Relaxed structures from a DFT study of a neutral O atom on P's site in clean GaP(110)

They can include metastable forms and reference structures, such as a clean host or a free molecule. Learned potentials proposed many of the starting structures, and made any amorphous part.

A slab (Ga54H12OP53, net moment 1 μB), relaxed in r2SCAN+rVV10 with the first 24 atoms held:
120
Lattice="11.5332 0 0 0 10.8736 0 0 0 30" pbc="T T F"
H 1.922 3.625 6
H 5.767 3.625 6
H 9.611 3.625 6
H 1.922 9.062 6
H 5.767 9.062 6
H 9.611 9.062 6
H 0 0.534 6.114
H 3.844 0.534 6.114
H 7.689 0.534 6.114
H 0 5.97 6.114
H 3.844 5.97 6.114
H 7.689 5.97 6.114
P 0 1.359 7.282
P 3.844 1.359 7.282
P 7.689 1.359 7.282
Ga 1.922 2.718 7.282
Ga 5.767 2.718 7.282
Ga 9.611 2.718 7.282
P 0 6.796 7.282
P 3.844 6.796 7.282
P 7.689 6.796 7.282
Ga 1.922 8.155 7.282
Ga 5.767 8.155 7.282
Ga 9.611 8.155 7.282
P 1.922 4.009 9.222
P 5.767 4.009 9.222
P 9.611 4.008 9.224
Ga -0.001 5.367 9.168
Ga 3.845 5.367 9.168
Ga 7.689 5.368 9.169
P 1.922 9.444 9.223
P 5.767 9.444 9.224
P 9.611 9.444 9.223
Ga 0 10.804 9.168
Ga 3.845 10.802 9.165
Ga 7.689 10.804 9.168
P 0 1.287 11.102
P 3.845 1.287 11.096
P 7.689 1.286 11.103
Ga 1.922 2.646 11.129
Ga 5.767 2.646 11.13
Ga 9.611 2.646 11.135
P -0.001 6.723 11.103
P 3.845 6.724 11.102
P 7.69 6.723 11.105
Ga 1.921 8.082 11.133
Ga 5.768 8.083 11.135
Ga 9.611 8.083 11.134
P 1.922 4.007 13.043
P 5.768 4.006 13.045
Ga 3.846 5.365 13.031
Ga 7.689 5.365 13.036
Ga 11.532 5.364 13.033
P 1.921 9.445 13.046
P 5.768 9.444 13.049
P 9.611 9.445 13.048
Ga 3.845 10.801 13.021
Ga 7.689 10.805 13.034
Ga 11.532 10.805 13.033
P 9.61 4.005 13.051
P 3.845 1.287 14.942
P 7.691 1.285 14.966
P 11.53 1.286 14.965
Ga 1.921 2.644 14.957
Ga 5.77 2.647 14.963
Ga 9.609 2.651 14.974
P 3.845 6.725 14.956
P 7.691 6.722 14.965
P 11.53 6.723 14.96
Ga 1.919 8.079 14.96
Ga 5.77 8.08 14.966
Ga 9.61 8.084 14.964
P 1.921 4.023 16.862
P 5.769 4.013 16.875
P 9.608 4.018 16.893
Ga 3.853 5.375 16.888
Ga 7.682 5.381 16.907
Ga 11.53 5.377 16.897
P 1.918 9.441 16.877
P 5.772 9.443 16.885
P 9.61 9.433 16.889
Ga 3.845 10.792 16.856
Ga 7.694 10.806 16.9
Ga 11.528 10.801 16.894
P 0.001 1.274 18.826
P 3.848 1.297 18.752
P 7.689 1.28 18.828
Ga 9.609 2.645 18.801
Ga 1.919 2.652 18.755
Ga 5.776 2.659 18.796
P 0.006 6.697 18.85
P 3.85 6.722 18.822
Ga 1.926 8.078 18.789
Ga 5.763 8.101 18.813
Ga 9.606 8.061 18.802
P 7.674 6.7 18.865
P 1.961 4.018 20.702
P 1.934 9.464 20.731
P 9.593 9.459 20.718
Ga 3.832 10.859 20.705
P 5.743 3.952 20.753
P 9.611 3.984 20.758
Ga 0.001 5.347 20.833
Ga 7.66 5.326 20.843
Ga 3.892 5.38 20.784
P 5.756 9.506 20.762
Ga 11.528 10.792 20.791
Ga 7.689 10.866 20.831
O 3.711 1.362 22.037
Ga 2.004 2.165 22.087
Ga 1.93 7.694 22.237
Ga 5.764 7.717 22.248
Ga 9.607 7.707 22.235
Ga 9.6 2.22 22.293
Ga 5.513 2.369 22.569
P 3.85 6.567 22.845
P 0.088 1.092 22.851
P 7.638 1.11 22.881
P 0.002 6.581 22.857
P 7.684 6.584 22.858

A slab (Ga54H12OP53, net moment 1 μB), relaxed in r2SCAN+rVV10 with the first 24 atoms held:
120
Lattice="11.5332 0 0 0 10.8736 0 0 0 30" pbc="T T F"
H 1.922 3.625 6
H 5.767 3.625 6
H 9.611 3.625 6
H 1.922 9.062 6
H 5.767 9.062 6
H 9.611 9.062 6
H 0 0.534 6.114
H 3.844 0.534 6.114
H 7.689 0.534 6.114
H 0 5.97 6.114
H 3.844 5.97 6.114
H 7.689 5.97 6.114
P 0 1.359 7.282
P 3.844 1.359 7.282
P 7.689 1.359 7.282
Ga 1.922 2.718 7.282
Ga 5.767 2.718 7.282
Ga 9.611 2.718 7.282
P 0 6.796 7.282
P 3.844 6.796 7.282
P 7.689 6.796 7.282
Ga 1.922 8.155 7.282
Ga 5.767 8.155 7.282
Ga 9.611 8.155 7.282
P 1.922 4.008 9.221
P 5.767 4.006 9.227
P 9.611 4.008 9.221
Ga 0 5.367 9.167
Ga 3.845 5.366 9.166
Ga 7.688 5.366 9.166
P 1.923 9.445 9.223
P 5.767 9.445 9.222
P 9.61 9.445 9.223
Ga 0 10.803 9.167
Ga 3.845 10.804 9.168
Ga 7.688 10.804 9.168
P 0 1.285 11.102
P 3.844 1.287 11.103
P 7.689 1.287 11.103
Ga 1.921 2.646 11.13
Ga 5.767 2.647 11.142
Ga 9.612 2.646 11.13
P 0 6.725 11.101
P 3.845 6.722 11.099
P 7.689 6.722 11.1
Ga 1.923 8.083 11.134
Ga 5.767 8.082 11.13
Ga 9.61 8.083 11.134
P 1.919 4.008 13.042
P 9.614 4.007 13.042
Ga 0 5.371 13.032
Ga 3.844 5.364 13.027
Ga 7.689 5.363 13.027
P 1.924 9.443 13.049
P 5.767 9.443 13.044
P 9.61 9.443 13.049
Ga 0 10.8 13.032
Ga 3.845 10.803 13.031
Ga 7.688 10.803 13.031
P 5.767 4.006 13.062
P 0 1.275 14.964
P 3.844 1.29 14.958
P 7.69 1.29 14.958
Ga 1.917 2.643 14.954
Ga 5.767 2.642 14.986
Ga 9.617 2.643 14.954
P 0 6.729 14.961
P 3.844 6.723 14.95
P 7.69 6.723 14.951
Ga 1.926 8.088 14.971
Ga 5.767 8.081 14.96
Ga 9.607 8.088 14.971
P 1.918 4.001 16.868
P 5.767 4.019 16.911
P 9.615 4.001 16.869
Ga 0 5.371 16.889
Ga 3.838 5.368 16.873
Ga 7.695 5.368 16.874
P 1.94 9.446 16.894
P 9.593 9.447 16.893
P 5.767 9.452 16.87
Ga 0 10.786 16.896
Ga 3.857 10.824 16.894
Ga 7.676 10.825 16.895
P 0 1.236 18.837
P 3.864 1.29 18.839
P 7.667 1.292 18.84
Ga 1.914 2.616 18.767
Ga 9.618 2.617 18.768
P 0 6.729 18.813
P 3.872 6.685 18.815
P 7.663 6.687 18.815
Ga 1.943 8.071 18.811
Ga 5.767 8.086 18.773
Ga 9.591 8.073 18.811
Ga 5.765 2.716 18.859
O 5.759 3.917 20.545
P 1.964 4.033 20.651
P 9.57 4.035 20.651
Ga 4.001 5.27 20.727
Ga 7.537 5.277 20.73
P 5.767 9.441 20.734
Ga 0.001 5.38 20.762
P 1.945 9.424 20.764
P 9.588 9.425 20.763
Ga 0 10.771 20.831
Ga 3.852 10.825 20.819
Ga 7.681 10.825 20.819
Ga 5.764 2.494 21.906
Ga 1.904 2.302 22.169
Ga 9.628 2.303 22.169
Ga 1.95 7.595 22.214
Ga 5.768 7.632 22.194
Ga 9.585 7.598 22.215
P 3.92 1.339 22.747
P 7.611 1.342 22.746
P -0.001 1.171 22.834
P 3.889 6.44 22.786
P 7.647 6.444 22.79
P 0.001 6.506 22.831

A slab (Ga54H12OP53, net moment 1 μB), relaxed in r2SCAN+rVV10 with the first 24 atoms held:
120
Lattice="11.5332 0 0 0 10.8736 0 0 0 30" pbc="T T F"
H 1.922 3.625 6
H 5.767 3.625 6
H 9.611 3.625 6
H 1.922 9.062 6
H 5.767 9.062 6
H 9.611 9.062 6
H 0 0.534 6.114
H 3.844 0.534 6.114
H 7.689 0.534 6.114
H 0 5.97 6.114
H 3.844 5.97 6.114
H 7.689 5.97 6.114
P 0 1.359 7.282
P 3.844 1.359 7.282
P 7.689 1.359 7.282
Ga 1.922 2.718 7.282
Ga 5.767 2.718 7.282
Ga 9.611 2.718 7.282
P 0 6.796 7.282
P 3.844 6.796 7.282
P 7.689 6.796 7.282
Ga 1.922 8.155 7.282
Ga 5.767 8.155 7.282
Ga 9.611 8.155 7.282
P 1.922 4.008 9.222
P 5.767 4.006 9.224
P 9.611 4.008 9.222
Ga 0 5.367 9.168
Ga 3.845 5.365 9.164
Ga 7.689 5.365 9.164
P 1.922 9.445 9.224
P 5.767 9.446 9.222
P 9.611 9.445 9.224
Ga 0 10.803 9.168
Ga 3.844 10.805 9.169
Ga 7.689 10.805 9.169
P 0 1.286 11.103
P 3.843 1.288 11.105
P 7.69 1.288 11.105
Ga 1.92 2.648 11.132
Ga 5.767 2.645 11.136
Ga 9.613 2.648 11.132
P 0 6.724 11.102
P 3.844 6.722 11.096
P 7.689 6.722 11.096
Ga 1.923 8.082 11.135
Ga 5.767 8.081 11.129
Ga 9.61 8.082 11.135
P 1.917 4.007 13.047
P 9.616 4.007 13.047
Ga 0 5.376 13.038
Ga 3.843 5.362 13.021
Ga 7.69 5.362 13.021
P 1.922 9.444 13.05
P 5.767 9.445 13.041
P 9.611 9.444 13.05
Ga 0 10.801 13.032
Ga 3.844 10.801 13.034
Ga 7.689 10.801 13.034
P 5.767 4.004 13.053
P 3.843 6.729 14.937
P 7.69 6.729 14.937
P 0 1.265 14.971
P 3.842 1.285 14.964
P 7.691 1.284 14.964
Ga 1.915 2.637 14.959
Ga 5.767 2.634 14.969
Ga 9.618 2.637 14.959
P 0 6.738 14.969
Ga 1.93 8.096 14.976
Ga 5.767 8.087 14.958
Ga 9.604 8.096 14.976
Ga 3.841 5.365 16.847
Ga 7.692 5.364 16.847
P 1.92 3.995 16.873
P 5.767 4.019 16.873
P 9.613 3.995 16.872
Ga 0 5.359 16.882
P 1.952 9.447 16.911
P 9.581 9.447 16.911
P 5.767 9.46 16.872
Ga 0 10.774 16.907
Ga 3.869 10.846 16.924
Ga 7.665 10.846 16.924
P 0 1.227 18.841
Ga 1.909 2.608 18.775
Ga 9.624 2.608 18.775
P 0 6.7 18.815
P 3.877 6.677 18.786
P 7.656 6.677 18.787
Ga 1.938 8.054 18.812
Ga 5.767 8.087 18.766
Ga 9.595 8.054 18.812
P 3.885 1.329 18.875
P 7.648 1.329 18.875
Ga 5.767 2.806 18.885
O 5.767 4.174 20.324
P 1.986 3.986 20.681
P 9.548 3.986 20.681
Ga 4.062 5.218 20.66
Ga 7.472 5.218 20.66
P 5.767 9.445 20.722
Ga 0 5.337 20.766
P 1.952 9.426 20.751
P 9.581 9.426 20.751
Ga 0 10.762 20.838
Ga 3.866 10.839 20.842
Ga 7.667 10.839 20.842
Ga 1.923 2.26 22.234
Ga 9.61 2.259 22.234
Ga 1.956 7.575 22.165
Ga 5.767 7.641 22.175
Ga 9.578 7.575 22.165
Ga 5.766 2.624 22.504
P 3.91 6.395 22.716
P 7.624 6.395 22.716
P 0 1.143 22.85
P 3.875 1.213 22.826
P 7.658 1.214 22.825
P 0 6.511 22.816

A slab (Ga54H12OP53, net moment 1 μB), relaxed in r2SCAN+rVV10 with the first 24 atoms held:
120
Lattice="11.5332 0 0 0 10.8736 0 0 0 30" pbc="T T F"
H 1.922 3.625 6
H 5.767 3.625 6
H 9.611 3.625 6
H 1.922 9.062 6
H 5.767 9.062 6
H 9.611 9.062 6
H 0 0.534 6.114
H 3.844 0.534 6.114
H 7.689 0.534 6.114
H 0 5.97 6.114
H 3.844 5.97 6.114
H 7.689 5.97 6.114
P 0 1.359 7.282
P 3.844 1.359 7.282
P 7.689 1.359 7.282
Ga 1.922 2.718 7.282
Ga 5.767 2.718 7.282
Ga 9.611 2.718 7.282
P 0 6.796 7.282
P 3.844 6.796 7.282
P 7.689 6.796 7.282
Ga 1.922 8.155 7.282
Ga 5.767 8.155 7.282
Ga 9.611 8.155 7.282
P 1.923 4.006 9.223
P 5.766 4.006 9.223
P 9.611 4.009 9.221
Ga 0.001 5.366 9.167
Ga 3.844 5.365 9.166
Ga 7.687 5.366 9.167
P 1.922 9.447 9.222
P 5.766 9.447 9.222
P 9.611 9.445 9.222
Ga -0.001 10.805 9.167
Ga 3.844 10.807 9.177
Ga 7.69 10.805 9.167
P 3.844 1.283 11.124
P 7.691 1.286 11.102
P 11.531 1.286 11.102
Ga 1.923 2.643 11.132
Ga 5.766 2.643 11.132
Ga 9.611 2.652 11.133
P 0.002 6.724 11.1
P 3.844 6.724 11.097
P 7.686 6.724 11.1
Ga 1.924 8.084 11.13
Ga 5.765 8.084 11.13
Ga 9.611 8.08 11.128
P 1.924 4.009 13.04
P 5.765 4.008 13.041
P 9.611 4.018 13.045
Ga 0.007 5.373 13.034
Ga 3.845 5.369 13.027
Ga 7.682 5.374 13.034
P 1.923 9.444 13.045
P 5.766 9.444 13.045
P 9.611 9.43 13.046
Ga 7.693 10.796 13.027
Ga 11.53 10.796 13.027
Ga 3.845 10.799 13.068
P 0.001 1.282 14.948
P 7.687 1.282 14.948
Ga 1.926 2.641 14.947
Ga 5.763 2.641 14.948
Ga 9.611 2.636 14.945
P 3.844 1.286 15.013
P 0.022 6.72 14.972
P 3.845 6.724 14.957
P 7.667 6.721 14.972
Ga 1.941 8.105 14.972
Ga 5.748 8.106 14.972
Ga 9.611 8.058 14.962
P 1.952 3.956 16.886
P 5.738 3.957 16.886
P 9.611 3.996 16.858
Ga 0.018 5.328 16.888
Ga 7.672 5.329 16.888
Ga 3.845 5.352 16.872
P 9.611 9.441 16.86
P 1.952 9.493 16.888
P 5.736 9.494 16.889
Ga 7.691 10.801 16.88
Ga 11.53 10.801 16.88
Ga 3.843 0.051 17.048
O 3.836 1.238 18.743
Ga 1.915 8.067 18.742
Ga 5.773 8.068 18.742
P 0.037 1.276 18.801
P 7.654 1.277 18.801
Ga 2.082 2.503 18.75
Ga 5.61 2.506 18.751
Ga 9.612 2.64 18.765
P 0.001 6.698 18.792
P 3.844 6.705 18.796
P 7.688 6.699 18.792
Ga 9.611 8.067 18.757
Ga 3.843 0.063 20.517
P 1.953 3.979 20.638
P 5.738 3.981 20.639
P 1.95 9.504 20.616
P 5.738 9.506 20.616
P 9.611 4.015 20.697
P 9.611 9.452 20.683
Ga 0.021 5.355 20.751
Ga 3.845 5.374 20.777
Ga 7.669 5.356 20.752
Ga 7.69 10.812 20.762
Ga 11.532 10.812 20.763
Ga 1.91 2.262 22.178
Ga 5.779 2.262 22.178
Ga 9.611 2.26 22.212
Ga 9.612 7.694 22.192
Ga 1.953 7.759 22.156
Ga 5.736 7.76 22.156
P 3.844 1.092 22.653
P 0.002 1.128 22.82
P 7.686 1.128 22.82
P 0.036 6.602 22.773
P 3.845 6.605 22.802
P 7.654 6.604 22.774

A slab (Ga54H12OP53, net moment 1 μB), relaxed in r2SCAN+rVV10 with the first 24 atoms held:
120
Lattice="11.5332 0 0 0 10.8736 0 0 0 30" pbc="T T F"
H 1.922 3.625 6
H 5.767 3.625 6
H 9.611 3.625 6
H 1.922 9.062 6
H 5.767 9.062 6
H 9.611 9.062 6
H 0 0.534 6.114
H 3.844 0.534 6.114
H 7.689 0.534 6.114
H 0 5.97 6.114
H 3.844 5.97 6.114
H 7.689 5.97 6.114
P 0 1.359 7.282
P 3.844 1.359 7.282
P 7.689 1.359 7.282
Ga 1.922 2.718 7.282
Ga 5.767 2.718 7.282
Ga 9.611 2.718 7.282
P 0 6.796 7.282
P 3.844 6.796 7.282
P 7.689 6.796 7.282
Ga 1.922 8.155 7.282
Ga 5.767 8.155 7.282
Ga 9.611 8.155 7.282
P 1.922 4.008 9.22
P 5.767 4.008 9.22
P 9.611 4.008 9.223
Ga 0 5.367 9.168
Ga 3.844 5.366 9.166
Ga 7.689 5.367 9.168
P 1.921 9.445 9.225
P 5.767 9.445 9.225
P 9.611 9.445 9.222
Ga -0.001 10.805 9.169
Ga 3.844 10.803 9.169
Ga 7.69 10.805 9.169
P 3.844 1.284 11.105
P 7.692 1.286 11.105
P 11.53 1.286 11.105
Ga 1.921 2.643 11.125
Ga 5.768 2.643 11.125
Ga 9.611 2.654 11.138
P -0.001 6.725 11.101
P 3.844 6.724 11.098
P 7.689 6.725 11.101
Ga 1.922 8.082 11.136
Ga 5.767 8.082 11.136
Ga 9.611 8.083 11.13
P 1.92 4.013 13.029
P 5.769 4.013 13.029
Ga 0.006 5.38 13.038
Ga 3.844 5.37 13.028
Ga 7.682 5.38 13.038
Ga 3.844 10.792 13.033
Ga 7.692 10.794 13.032
Ga 11.53 10.794 13.032
P 9.611 4.02 13.054
P 1.921 9.44 13.054
P 5.767 9.44 13.054
P 9.611 9.428 13.053
P 3.844 1.297 14.943
Ga 1.919 2.643 14.928
Ga 5.77 2.643 14.928
P 0.001 1.271 14.959
P 7.688 1.271 14.959
Ga 9.611 2.629 14.951
P 0.025 6.727 14.98
P 3.844 6.727 14.959
P 7.664 6.727 14.98
Ga 1.948 8.116 14.999
Ga 5.74 8.116 14.999
Ga 9.611 8.056 14.969
P 1.94 3.972 16.854
P 5.749 3.972 16.854
P 9.611 3.979 16.872
Ga 0.011 5.331 16.891
Ga 7.678 5.331 16.891
Ga 3.844 5.352 16.869
P 9.611 9.412 16.883
P 1.974 9.502 16.931
P 5.715 9.502 16.931
Ga 7.691 10.773 16.889
Ga 11.531 10.773 16.889
Ga 3.844 0.115 16.984
O 3.845 1.546 18.336
Ga 2.121 2.491 18.678
Ga 5.568 2.492 18.677
P 0.071 1.224 18.817
P 7.618 1.224 18.817
Ga 9.611 2.577 18.757
P 0.02 6.682 18.811
P 3.844 6.674 18.818
P 7.669 6.682 18.811
Ga 9.611 8.032 18.787
Ga 1.942 8.068 18.8
Ga 5.747 8.068 18.8
P 1.981 3.884 20.621
P 5.708 3.884 20.621
P 9.611 3.952 20.67
Ga 0.037 5.265 20.727
Ga 7.652 5.265 20.727
P 9.611 9.398 20.727
Ga 3.844 5.311 20.783
P 1.939 9.402 20.76
P 5.749 9.402 20.76
Ga 0.013 10.757 20.804
Ga 7.676 10.757 20.804
Ga 3.844 10.788 20.926
Ga 1.939 2.211 22.231
Ga 5.749 2.21 22.231
Ga 9.611 2.224 22.214
Ga 1.918 7.602 22.227
Ga 5.771 7.602 22.227
Ga 9.611 7.58 22.19
P 0 1.101 22.842
P 7.688 1.101 22.842
P 0.004 6.434 22.796
P 7.684 6.435 22.796
P 3.844 6.475 22.84
P 3.844 1.121 22.974

A slab (Ga54H12OP53, net moment 1 μB), relaxed in r2SCAN+rVV10 with the first 24 atoms held:
120
Lattice="11.5332 0 0 0 10.8736 0 0 0 30" pbc="T T F"
H 1.922 3.625 6
H 5.767 3.625 6
H 9.611 3.625 6
H 1.922 9.062 6
H 5.767 9.062 6
H 9.611 9.062 6
H 0 0.534 6.114
H 3.844 0.534 6.114
H 7.689 0.534 6.114
H 0 5.97 6.114
H 3.844 5.97 6.114
H 7.689 5.97 6.114
P 0 1.359 7.282
P 3.844 1.359 7.282
P 7.689 1.359 7.282
Ga 1.922 2.718 7.282
Ga 5.767 2.718 7.282
Ga 9.611 2.718 7.282
P 0 6.796 7.282
P 3.844 6.796 7.282
P 7.689 6.796 7.282
Ga 1.922 8.155 7.282
Ga 5.767 8.155 7.282
Ga 9.611 8.155 7.282
P 1.92 4.007 9.222
P 5.767 4.002 9.238
P 9.613 4.007 9.222
Ga 0 5.371 9.169
Ga 3.846 5.363 9.165
Ga 7.687 5.363 9.165
P 1.924 9.446 9.221
P 5.767 9.446 9.219
P 9.609 9.446 9.221
Ga 0 10.802 9.164
Ga 3.846 10.805 9.167
Ga 7.687 10.805 9.167
P 0 1.27 11.104
P 3.845 1.287 11.103
P 7.688 1.287 11.103
Ga 1.918 2.639 11.127
Ga 9.615 2.639 11.127
P 0 6.736 11.1
P 3.846 6.725 11.094
P 7.687 6.725 11.094
Ga 1.93 8.091 11.134
Ga 5.767 8.086 11.126
Ga 9.603 8.091 11.134
Ga 5.767 2.642 11.164
P 1.923 4.002 13.033
P 9.61 4.002 13.033
Ga 0 5.358 13.013
Ga 3.847 5.362 13.012
Ga 7.686 5.362 13.012
P 5.767 9.446 13.04
Ga 0 10.774 13.032
Ga 3.864 10.829 13.046
Ga 7.669 10.829 13.046
P 5.767 4.01 13.092
P 1.947 9.439 13.06
P 9.586 9.44 13.06
P 0 1.274 14.942
Ga 1.919 2.634 14.946
Ga 9.614 2.634 14.946
P 0 6.709 14.94
Ga 5.767 8.07 14.94
P 3.877 1.336 14.978
P 7.656 1.336 14.978
P 3.879 6.669 14.963
P 7.654 6.669 14.963
Ga 1.942 8.04 14.961
Ga 9.591 8.041 14.961
Ga 5.767 2.775 15.113
P 1.967 4.002 16.845
O 5.767 4.018 16.785
P 9.566 4.002 16.845
P 1.931 9.431 16.845
P 5.767 9.44 16.846
P 9.602 9.432 16.845
Ga 4.01 5.234 16.851
Ga 7.524 5.234 16.85
Ga 0 5.355 16.864
Ga 0 10.782 16.862
Ga 3.844 10.802 16.865
Ga 7.689 10.802 16.865
Ga 5.766 2.762 18.551
P 3.877 1.321 18.75
P 7.656 1.321 18.75
Ga 1.92 2.631 18.742
Ga 9.613 2.631 18.742
Ga 1.944 8.029 18.719
Ga 9.59 8.029 18.719
Ga 5.767 8.065 18.746
P 0 1.262 18.781
P 3.882 6.648 18.752
P 7.652 6.648 18.752
P 0 6.692 18.788
P 5.767 4.018 20.568
P 1.948 9.443 20.633
P 9.585 9.443 20.633
P 1.922 4.008 20.675
P 9.612 4.008 20.675
P 5.767 9.457 20.66
Ga 0 10.778 20.739
Ga 3.862 10.845 20.736
Ga 7.671 10.845 20.736
Ga 0 5.366 20.773
Ga 3.85 5.368 20.758
Ga 7.683 5.368 20.758
Ga 5.767 2.286 22.115
Ga 1.92 2.246 22.181
Ga 9.613 2.246 22.181
Ga 1.933 7.707 22.171
Ga 5.767 7.706 22.181
Ga 9.6 7.707 22.171
P 0 1.102 22.786
P 3.862 1.151 22.783
P 7.671 1.151 22.783
P 0 6.597 22.799
P 3.849 6.569 22.797
P 7.684 6.569 22.797

A slab (Ga54H12OP53, net moment 1 μB), relaxed in r2SCAN+rVV10 with the first 24 atoms held:
120
Lattice="11.5332 0 0 0 10.8736 0 0 0 30" pbc="T T F"
H 1.922 3.625 6
H 5.767 3.625 6
H 9.611 3.625 6
H 1.922 9.062 6
H 5.767 9.062 6
H 9.611 9.062 6
H 0 0.534 6.114
H 3.844 0.534 6.114
H 7.689 0.534 6.114
H 0 5.97 6.114
H 3.844 5.97 6.114
H 7.689 5.97 6.114
P 0 1.359 7.282
P 3.844 1.359 7.282
P 7.689 1.359 7.282
Ga 1.922 2.718 7.282
Ga 5.767 2.718 7.282
Ga 9.611 2.718 7.282
P 0 6.796 7.282
P 3.844 6.796 7.282
P 7.689 6.796 7.282
Ga 1.922 8.155 7.282
Ga 5.767 8.155 7.282
Ga 9.611 8.155 7.282
P 1.919 4.007 9.224
P 5.767 4.004 9.23
P 9.614 4.007 9.224
Ga 0 5.374 9.173
Ga 3.844 5.363 9.162
Ga 7.689 5.363 9.162
P 1.922 9.446 9.221
P 5.767 9.447 9.219
P 9.611 9.446 9.221
Ga 0 10.802 9.164
Ga 3.844 10.803 9.17
Ga 7.689 10.803 9.17
P 0 1.271 11.104
P 3.844 1.284 11.108
P 7.69 1.284 11.108
Ga 1.918 2.637 11.129
Ga 5.767 2.636 11.144
Ga 9.615 2.637 11.129
P 0 6.736 11.11
P 3.844 6.728 11.087
P 7.69 6.728 11.087
Ga 1.93 8.096 11.138
Ga 5.767 8.087 11.128
Ga 9.604 8.096 11.138
P 1.924 3.991 13.041
P 9.609 3.991 13.041
Ga 0 5.346 13.019
Ga 3.844 5.359 13
Ga 7.69 5.359 13
P 5.767 9.451 13.042
Ga 0 10.777 13.032
P 5.767 4.013 13.051
P 1.947 9.447 13.066
P 9.586 9.447 13.066
Ga 3.87 10.839 13.065
Ga 7.663 10.839 13.065
P 3.867 6.685 14.935
P 7.666 6.685 14.935
Ga 5.767 8.069 14.935
P 0 1.254 14.954
P 3.893 1.341 15.012
P 7.64 1.341 15.012
Ga 1.919 2.615 14.956
Ga 9.614 2.615 14.955
P 0 6.688 14.951
Ga 1.931 8.038 14.958
Ga 9.602 8.038 14.958
Ga 5.766 2.829 15.09
O 5.767 4.251 16.48
Ga 4.047 5.235 16.793
Ga 7.486 5.236 16.793
P 1.996 3.972 16.857
P 9.537 3.972 16.857
Ga 0 5.313 16.872
P 1.934 9.4 16.86
P 5.766 9.407 16.863
P 9.599 9.4 16.86
Ga 0 10.749 16.874
Ga 3.851 10.775 16.889
Ga 7.682 10.776 16.889
Ga 1.954 7.964 18.721
Ga 9.579 7.964 18.721
P 0 1.225 18.79
P 3.841 1.214 18.832
P 7.692 1.214 18.831
Ga 1.93 2.587 18.758
Ga 5.766 2.562 18.802
Ga 9.603 2.587 18.758
P 0 6.638 18.8
P 3.903 6.581 18.753
P 7.63 6.581 18.753
Ga 5.766 8.025 18.766
P 1.923 3.949 20.695
P 5.766 3.945 20.696
P 9.61 3.949 20.695
P 1.931 9.344 20.657
P 9.601 9.344 20.657
P 5.766 9.395 20.695
Ga 0 10.709 20.736
Ga 0 5.305 20.789
Ga 3.851 5.304 20.775
Ga 7.681 5.304 20.775
Ga 3.833 10.743 20.805
Ga 7.699 10.743 20.804
Ga 1.921 2.179 22.2
Ga 5.766 2.203 22.215
Ga 9.612 2.179 22.2
Ga 1.916 7.62 22.203
Ga 5.766 7.637 22.204
Ga 9.617 7.62 22.203
P 0 1.029 22.786
P 3.843 1.071 22.836
P 7.69 1.071 22.836
P 0 6.494 22.841
P 3.846 6.503 22.816
P 7.687 6.502 22.816

A slab (Ga54H12OP53, net moment 1 μB), relaxed in r2SCAN+rVV10 with the first 24 atoms held:
120
Lattice="11.5332 0 0 0 10.8736 0 0 0 30" pbc="T T F"
H 1.922 3.625 6
H 5.767 3.625 6
H 9.611 3.625 6
H 1.922 9.062 6
H 5.767 9.062 6
H 9.611 9.062 6
H 0 0.534 6.114
H 3.844 0.534 6.114
H 7.689 0.534 6.114
H 0 5.97 6.114
H 3.844 5.97 6.114
H 7.689 5.97 6.114
P 0 1.359 7.282
P 3.844 1.359 7.282
P 7.689 1.359 7.282
Ga 1.922 2.718 7.282
Ga 5.767 2.718 7.282
Ga 9.611 2.718 7.282
P 0 6.796 7.282
P 3.844 6.796 7.282
P 7.689 6.796 7.282
Ga 1.922 8.155 7.282
Ga 5.767 8.155 7.282
Ga 9.611 8.155 7.282
P 1.925 4.006 9.216
P 9.608 4.006 9.216
Ga 0 5.357 9.155
Ga 3.851 5.361 9.156
Ga 7.682 5.361 9.156
P 1.943 9.44 9.23
P 5.767 9.445 9.22
P 9.591 9.44 9.23
Ga 0 10.783 9.162
Ga 3.863 10.824 9.179
Ga 7.671 10.824 9.179
P 5.767 4.003 9.255
P 0 1.276 11.083
P 3.875 1.331 11.114
P 7.658 1.331 11.114
Ga 1.92 2.635 11.118
Ga 9.613 2.635 11.118
P 0 6.714 11.081
P 3.878 6.669 11.112
P 7.656 6.669 11.111
Ga 1.943 8.044 11.127
Ga 9.59 8.044 11.127
Ga 5.767 8.067 11.114
Ga 5.767 2.765 11.277
P 1.962 4.004 13.013
O 5.766 3.973 12.985
P 9.571 4.004 13.013
Ga 4.008 5.221 12.996
Ga 7.526 5.221 12.996
Ga 0 5.353 12.999
P 1.93 9.432 13.011
P 5.767 9.439 13.015
P 9.603 9.432 13.012
Ga 0 10.781 12.999
Ga 3.844 10.799 12.998
Ga 7.689 10.799 12.998
Ga 5.767 2.767 14.717
P 0 1.276 14.913
P 3.877 1.334 14.877
P 7.657 1.334 14.877
Ga 1.92 2.636 14.913
Ga 9.613 2.636 14.913
P 0 6.71 14.916
P 3.878 6.666 14.881
P 7.656 6.666 14.881
Ga 1.943 8.04 14.897
Ga 9.59 8.04 14.897
Ga 5.767 8.065 14.918
P 5.767 4.008 16.74
P 1.923 4.005 16.824
P 9.61 4.005 16.824
Ga 0 5.361 16.847
Ga 3.849 5.364 16.838
Ga 7.684 5.364 16.838
P 1.945 9.441 16.796
P 5.767 9.447 16.815
P 9.588 9.441 16.796
Ga 0 10.779 16.827
Ga 3.863 10.829 16.811
Ga 7.67 10.829 16.811
Ga 1.918 2.635 18.724
Ga 5.767 2.637 18.663
Ga 9.615 2.635 18.724
Ga 1.93 8.089 18.716
Ga 5.767 8.084 18.726
Ga 9.603 8.089 18.716
P 0 1.257 18.762
P 3.846 1.274 18.757
P 7.688 1.274 18.757
P 0 6.725 18.764
P 3.846 6.713 18.763
P 7.687 6.713 18.763
P 5.767 4.019 20.605
P 1.919 4.021 20.651
P 9.615 4.021 20.651
Ga 0 5.389 20.742
Ga 3.846 5.377 20.736
Ga 7.688 5.377 20.736
P 1.926 9.458 20.654
P 5.767 9.456 20.66
P 9.607 9.458 20.654
Ga 0 10.814 20.749
Ga 3.848 10.821 20.743
Ga 7.686 10.821 20.743
Ga 1.92 2.276 22.176
Ga 5.767 2.286 22.15
Ga 9.613 2.276 22.176
Ga 1.926 7.707 22.175
Ga 5.767 7.703 22.177
Ga 9.608 7.707 22.175
P 0 1.143 22.793
P 3.85 1.154 22.784
P 7.684 1.154 22.784
P 0 6.581 22.792
P 3.846 6.568 22.787
P 7.688 6.568 22.787
